Calculated properties

r²SCAN+SOC gives Ag2AuSn2 in P3m1, No. 156 an energy of formation of 0.06 eV per atom. DFT (LDA) predicts that WSi in P4/nmm, No. 129 (-1% uniaxial deformation along [100]) (remark: without LO-TO splitting) has a top optical phonon of 390 cm⁻¹. MACE-MPA-0 (machine-learned potential) gives K in Im-3m, No. 229 ((001)-plane biaxial strain: +1%) an energy relative to the unstrained cell of 0.180 meV/atom and a mean in-plane stress, positive in tension of 0.037 GPa. MACE-MPA-0 (machine-learned potential) gives Sr3GaO in Pm-3m a lowest optical phonon at the zone centre (negative if imaginary) of 62.61 cm⁻¹. HSE06+BSE gives BaMgS2O8 in R-3, No. 148 (+2.4% biaxial strain in (10-10), no Poisson relaxation) a binding energy of the lowest direct exciton of 1.157 eV and a refractive index at 589 nm with excitons of 1.695. hybrid DFT (HSE06) gives Ru2CoAl4 in R-3m, No. 166 (-2% uniaxial deformation along [11-20]) a volume of 13.9 Å³ per atom. DFT (r2SCAN) predicts that Cu2CdSnTe2S2 in Fmm2 has a density of 5.523 g/cm³, a mean distance to the nearest neighbour of 2.451 Å, a lattice constant a of 8.355 Å, a lattice constant b of 8.376 Å, a lattice constant c of 11.64 Å and a mean distance from Te to its 4 nearest neighbours of 2.679 Å. DFT (r2SCAN) predicts that TaMoPt4 in Pmmm, No. 47 has a density of 18.94 g/cm³, a mean distance to the nearest neighbour of 2.760 Å, a lattice constant a of 2.791 Å, a lattice constant b of 3.950 Å, a lattice constant c of 8.409 Å and a mean distance from the Ta site to its 12 nearest neighbours of 2.800 Å. PBEsol+D3 gives Al2Ga3BP6 in Pmm2, No. 25 a hole mass (harmonic mean over directions) of 0.285 m_e. PBEsol+DMFT gives A15 Mo3Ir (pressure: 7.5 GPa) a largest lasting moment of a d shell in the paramagnet of 0.116 μB, a largest instantaneous moment of a d shell of 1.762 μB and a mass enhancement of the quasiparticles of 1.103. SG4 predicts that D0a TiCu3 (-1.5% uniaxial deformation along [100]) has a computed band gap of 0.00 eV. hybrid DFT (HSE06) gives Ga3Al2P2Sb3 in R3m, No. 160 a computed band gap of 0.77 eV.